DFT results

## bare W(110), reaction C2H3O2* → C2H3O* + O* at a full inhibitor layer of acetic acid (bound by AcOH → C2H3O2* + ½ H2; 7.4 per nm²), 1.48 nm² cell
r2SCAN+rVV10 results
q<sub>Bader</sub> of the reacting W atom at the transition state: 0.72 e
q<sub>Bader</sub> of the reacting C atom at the transition state: 0.62 e
q<sub>Bader</sub> of the reacting O atom at the transition state: -0.91 e

## Al<sub>0.83</sub>Sc<sub>0.17</sub>N, layered hexagonal, buckling suppressed by constraint, Gd dopant on 12.5% of cation sites, σ = 0, single SQS configuration, Al<sub>34</sub>Sc<sub>8</sub>Gd<sub>6</sub>N<sub>48</sub>
GGA-PBEsol results
remark: not checked against measurements
energy relative to the wurtzite phase: 121.8 meV per formula unit

## a-SiO<sub>2</sub> with 4.1 Si-CH<sub>3</sub> groups/nm², etch step (*O)3Si(CH3) + HCl(g) → (*O)2SiCl(CH3) + *OH (HCl breaking the Si-O back bond), scission of the 1.66 Å bond at the Si with starting bonds Si-O 1.61, 1.64, 1.66 Å and Si-C 1.84 Å, in-plane cell area 1.45 nm²
HSE06-D3(BJ)//r2SCAN+rVV10 with a ωB97M-V cluster correction results
remark: not checked against measurements; may include the release of crowding strain; one patch of a glass that a learned potential made; one site of one small amorphous model
E<sub>rxn</sub> (product minus isolated reactants): -0.97 eV

## bond-breaking attack of HF with HOAc on the Si–Si bond of the Si model cluster Si(SiH<sub>3</sub>)(OH)<sub>2</sub>-SiH<sub>3</sub> in water, extra explicit H2O: 3, etchant: 1 mol/L, preassociated, mechanism: associative
ωB97M-V/SMD//B3LYP-D4 results
remark: this method missed its lab check
ΔE<sub>el</sub>(separated reactants → reactant complex): -43.8 kJ mol⁻¹
electronic energy of TS1 (Si–F bond formation) relative to the isolated reactants: -24.6 kJ mol⁻¹
electronic energy of the adduct intermediate relative to the separated reactants: -33.1 kJ mol⁻¹
electronic energy of the second transition state relative to the separated reactants (Si-Si breaks and 2 H transfers): 9.3 kJ/mol
ΔE<sub>el</sub>(separated reactants → product complex): -174.6 kJ mol⁻¹

## gas-phase reaction Zn(OMe)2 → ZnH(OMe) + HCHO
CCSD(T)//PBE0-D3(BJ) results
remark: not checked against measurements
reaction enthalpy at 298 K: 101.2 kJ mol⁻¹

## gas-phase ion-pair formation e⁻ + Mo(NtBu)F → MoF⁻ + NtBu⁺ (rearranged) + e⁻
PBE0-D3(BJ)//ωB97X-D3(BJ) results
remark: not checked against measurements; a ground state's spin is unsure
thermochemical reaction threshold ΔE(0 K): 9.95 eV

## L12 Ir<sub>3</sub>Ta (Pm-3m)
RPBE + Boltzmann transport results
remark: the same calculation in r2SCAN missed its lab check
phonon-limited electrical resistivity at 295 K: 8.85 uOhm cm
phonon-limited electrical resistivity at 373 K: 11.5 uOhm cm
phonon-limited electrical resistivity at 673 K: 21.6 uOhm cm

## electron-induced breakup of a free C<sub>5</sub>F<sub>12</sub> molecule into structurally rearranged CF<sub>3</sub>CFCF<sub>2</sub>CF<sub>2</sub>CF<sub>3</sub>⁺, a neutral fluorine atom and 2 outgoing electrons, parent molecule: perfluoropentane
ωB97M-V//ωB97X-D3(BJ) results
thermochemical reaction threshold ΔE(0 K): 14.08 eV

## t-HfO<sub>2</sub> (space group P42/nmc) co-doped with 6.25% Gd and 3.12% Si on cation sites plus 1.56% compensating V_O per O site, σ = 0, single SQS configuration, Hf<sub>29</sub>Gd<sub>2</sub>SiO<sub>63</sub>
GGA-PBEsol results
remark: not checked against measurements; the cell is held, and may deform if free
direction-averaged optical permittivity: 5.07

## β-phase Ga<sub>2</sub>O<sub>3</sub> (C2/m) doped on Ga sites to Sn/(Sn + Ga) = 2.5 at.% (9.5×10²⁰ Sn atoms/cm³), periodic array of neutral dopants, site beside 6 O, at the undoped r2SCAN lattice
r²SCAN results
remark: not checked against measurements
SOC-induced change in E<sub>F</sub> − E<sub>CBM</sub> (undoped host, rigid-band approximation, same electron concentration): 0.000 eV

## CO on Mo(110), cell cross-section 1.12 nm^2
RPBE//rev-vdW-DF2 results
remark: a forced packing, past saturation; lies above a mixture of thinner and denser layers in rev-vdW-DF2
adsorption energy per adsorbate averaged over the adlayer, 15.2 per square nanometre, negative if bound: -0.74 eV

## unsupported (101) nanosheet comprising 8 cationic layers of orthorhombic Pca21-HfO<sub>2</sub>, c as the polar axis, uptake of 3 NH<sub>3</sub> per surface in a 36 Å² cell
r2SCAN+rVV10 results
remark: not checked against measurements; it may have no barrier to the lower form; only metastable
interlayer spacing between cation layers 1 and 2 (numbered from the positively polarized surface): 1.519 Å
interlayer spacing between cation layers 2 and 3 (numbered from the positively polarized surface): 1.922 Å
interlayer spacing between cation layers 3 and 4 (numbered from the positively polarized surface): 1.804 Å
interlayer spacing between cation layers 4 and 5 (numbered from the positively polarized surface): 1.842 Å
interlayer spacing between cation layers 5 and 6 (numbered from the positively polarized surface): 1.843 Å
interlayer spacing between cation layers 6 and 7 (numbered from the positively polarized surface): 1.905 Å

## gas-phase dissociation EtSH⁻ (in loosely held pieces) → CH3CH2S + H⁻, parent molecule: ethanethiol
ωB97M-V//ωB97X-D3(BJ) results
remark: not checked against measurements; the ion is at best metastable
reaction energy for dissociation at 0 K: 2.23 eV

## low-density a-InGaZnO<sub>4</sub> model with ρ = 4.75 g·cm⁻³, O atom (bonded to 2 Ga and 1 Zn at 1.85 to 1.91 Å), sample 6, generated by quenching, no defect introduced
HSE06 on r2SCAN geometries results
remark: such values missed their lab check; a learned potential made the glass
¹⁷O quadrupole coupling constant (C_Q): 6.14 MHz

## bare Ru(0001) slab, C atom (bonded to H, 2 C and Hf; one of 9 alike) of intact adsorbed HfCp2Cl2, adsorbed at an areal density of 0.99/nm²
RPBE ΔSCF on r2SCAN+rVV10 geometries results
remark: its lab check passed, but had no case like this; at best metastable, as a reacted form is lower
binding energy E<sub>b</sub> of the carbon 1s level with respect to the Fermi energy after calibration to one experimental line: 284.59 eV

## Ni(111)-adsorbed Si(CH<sub>3</sub>)<sub>3</sub>(OC(CH<sub>3</sub>)(CHC(CH<sub>3</sub>)(O)))
rev-vdW-DF2 results
shortest C-Ni distance (adsorbate C, surface Ni): 1.96 Å
shortest O-Ni distance (adsorbate O, surface Ni): 2.01 Å
d<sub>max</sub>(C-C) within the adsorbate: 1.51 Å
d<sub>max</sub>(C-O) within the adsorbate: 1.41 Å
O–Si bond length in the adsorbate: 1.73 Å
d<sub>max</sub>(Si-C) within the adsorbate: 1.87 Å

## gas-phase reaction BH2OCH(CH2N(CH3)2)(CH3) → CH3CHCHN(CH3)CH3 + BH2OH
CCSD(T)//PBE0-D3(BJ) results
remark: not checked against measurements
reaction enthalpy at 298 K: 90.3 kJ mol⁻¹

## amorphous Ga-Zn oxide (Ga:Zn = 5:1), Ga atom (with a share of the trapped electrons; neighbours O at 1.87, 1.90 and 1.92 Å; nearest metal Ga at 2.47 Å; 3.35 Å from the defect) at interstitial H (charge -1; as a hydroxyl; nearest metals Ga at 2.4 Å, Ga at 2.4 Å, Zn at 2.9 Å, Ga at 2.9 Å and Ga at 3.3 Å)
HSE06 on r2SCAN geometries results
remark: such values missed their lab check; a learned potential made the glass; metals trap two of the electrons, and in HSE06 such forms are almost never as stable as charge +1
nuclear quadrupole coupling constant C_Q of ⁷¹Ga: 28.4 MHz
quadrupolar asymmetry parameter η<sub>Q</sub>: 0.38

## AlN (wurtzite), Sc content 8.33% of cation sites, (0001) film, -3% biaxial strain, one Al<sub>44</sub>Sc<sub>4</sub>N<sub>48</sub> SQS
r²SCAN results
remark: the same calculation in r2SCAN+rVV10 missed its lab check
squared thickness-mode coupling factor k_t²: 3.2 %

## antiparallel bilayer of H-MoTe2 midway between AbA BaB and AbA CbC stacking, bottom-up stacking notation, uppercase anions
HSE06-D3(BJ) on r2SCAN+rVV10 geometries results
remark: not checked against measurements; sensitive to the layer spacing, which this method didn't relax
total energy minus that of the AbA BaB stacking sequence: 68.70 meV per unit cell

## the gas-phase dissociative electron attachment e⁻ + OsOF2 → OsF2 + O⁻
B2GP-PLYP-D3(BJ)//ωB97X-D3(BJ) results
remark: not checked against measurements
thermochemical reaction threshold ΔE(0 K): 4.44 eV

## AlN(0001) with θ(NH<sub>2</sub>) = 0.75 and θ(NH<sub>3</sub>) = 0.25 per top-layer Al atom, reaction N-H* + Ru(EtCp)(dmpd) → N-Ru(EtCp)* + Hdmpd (Ru(EtCp)(dmpd) = (2,4-dimethylpentadienyl)(ethylcyclopentadienyl)ruthenium), simulation cell cross-section 1.00 nm²
rev-vdW-DF2//r2SCAN+rVV10 results
remark: not checked against measurements; the gaseous product is hardly bound there; the polar slab has an unscreened field
reaction energy to the adsorbed products, relative to the separated reactants: 1.52 eV

## AlN (wurtzite), Cr content 33.3% of cation sites, zero pressure, single Al<sub>32</sub>Cr<sub>16</sub>N<sub>48</sub> SQS realization, lowest switching path found with all atoms free to move independently, 48 f.u.
r²SCAN results
remark: not checked against measurements; a structure has almost no gap, so the k-mesh may be too coarse; the saddle is unconfirmed; an electronic state is unsure
polarisation switching barrier: 80.1 meV per formula unit

## RuH<sub>2</sub>(PF<sub>3</sub>)<sub>4</sub>(ads) → RuH<sub>2</sub>(PF<sub>3</sub>)<sub>3</sub>(ads) + PF<sub>3</sub>(ads) on RuAl(100) with Al termination
harmonic transition-state theory on rev-vdW-DF2 results
remark: this method missed its lab check on barriers; an adsorbate has partly split; only an estimate, as no saddle converged
lg(k<sub>rev</sub>/s⁻¹) at 300 °C, site-normalised, unit coverages: -8.5